Simulation summary

According to WC, Sn-site Bi (Bi_Sn) in SnPd₂Sr₅ (Fmmm, #69) (sublattice concentration 1/4) has a density of states within about 0.4 eV of the Fermi level of 0.572 states/eV per atom.
At the DFT (r2SCAN) level, AuPt₃ (C2/m, #12) shows a density of states within about 0.4 eV of the Fermi level of 1.113 states/eV per atom.
According to r²SCAN+SOC, SnIn₂Ba₅ (Fmmm, #69) has a density of states within about 0.4 eV of the Fermi level of 0.947 states/eV per atom.
According to HISS, ZnY₈P₃Te₄ (R-3m, #166) has a density of states within about 0.4 eV of the Fermi level of 0.309 states/eV per atom.
At the r²SCAN+SOC level, a neutral Ca vacancy (V_Ca) (8-fold site) in Ga₃Ca₃Si (P-1, #2) (28-atom supercell) shows a density of states within about 0.4 eV of the Fermi level of 0.452 states/eV per atom.
At the DFT (r2SCAN) level, Ru₂Si (C2/m, #12) shows a density of states within about 0.4 eV of the Fermi level of 0.633 states/eV per atom.
At the DFT-PBEsol level, a neutral Al-on-Ag antisite in LaAg2Al3 (P6/mmm) (36-atom cell) shows a density of states within about 0.4 eV of the Fermi level of 0.352 states/eV per atom.
According to r²SCAN+D3(BJ)-ATM+SOC, IrLaSiN (P4/nmm, #129) has a density of states within about 0.4 eV of the Fermi level of 0.314 states/eV per atom.